Simulation summary

formula; space group; system; method; remark; result
NbW3Mo2; Imma; (010) face, 9.5 Å film; DFT (PBEsol); -; specific surface energy 4.01 J/m2
SbSe2; P-3m1; two-dimensional structure, 5 layers; HSE06+D3(BJ); -; mean density of states in a window of roughly ±0.2 eV centred on EF 0.471 states/eV per atom
Ag9Cu; P4/m; (110) face, 9.0 Å film; r2SCAN meta-GGA; -; mean density of states in a window of roughly ±0.2 eV centred on EF 0.294 states/eV per atom
La4Ag3Sn; I4/mmm; (100) face, 8.1 Å film; r2SCAN+SOC; doubtful: it includes the strain energy of another functional's geometry; specific surface energy 0.80 J/m2
ordered Mg0.2Cd0.2Hg0.6Te; Imm2; (010) face, 6.9 Å film; DFT (PBEsol); -; EA 4.07 eV
Mo2SnS6; P3m1; neutral S vacancy (site 4 of 6), 36-atom cell, from the pure elements; HSE06 hybrid DFT; doubtful: it includes the strain energy of another functional's geometry; formation enthalpy 3.51 eV
Cd5ZnSTe5; Pmm2; point defect V_Cd^{×} (site 2 of 5), 24-atom cell; r2SCAN+rVV10; doubtful; "total magnetic moment per cell 0.442 μ_B; highest spin moment of any atom 0.055 μ_B"
MgScRh4; F-43m; Cd substituting for Mg, 1 in 4; r2SCAN meta-GGA; -; "unit cell dimension a 7.280 Å; mean dopant–neighbour distance over the 16 closest atoms 3.057 Å; ΔV/V (per-atom volumes) 0.295 %"